Simulation summary

1. amorphous In3GaZn2O8 capped with amorphous Al2O3, added F atom (bonded to 1 Al at 1.73 Å; 0.3 Å into the amorphous Al2O3 from the interface) at an O vacancy with added H and F (charge +2; 1.5 Å into the amorphous Al2O3 from the interface) in a stack: HSE06 hybrid DFT (remark: one small model of the interface; includes a wider rearrangement of the stack) q_F (IAO, ground state) -0.54 e
2. (001)-oriented monoclinic HfO2 on amorphous SiO2, added F atom (bonded to 2 Hf at 2.06 to 2.08 Å with an angle of 149°; 0.8 Å into the monoclinic HfO2 from the interface) at an O vacancy with added 2 F (charge -2; 0.2 Å into the amorphous SiO2 from the interface) in a stack: HSE06 hybrid DFT (remark: one small model of the interface; atoms move off their sites) q_F (IAO, ground state) -0.46 e